Calculated properties

r²SCAN run on Ca-Ni compound CaNi₈ in I4/mmm, neutral Ni-site vacancy (next to 2 Ca and 10 Ni), 27-atom cell finished: mean radial shift ⟨Δr⟩ of the defect's first neighbours (negative if inward) = -0.022 Å, largest displacement of a host atom = 0.284 Å
DD-r2SCANH run on sodium scandium silver chloride Na₂ScAgCl₆ in R3 finished: theoretical largest energy gap near the Fermi level = 6.326 eV, theoretical HOMO-LUMO energy gap ΔEHL = 6.326 eV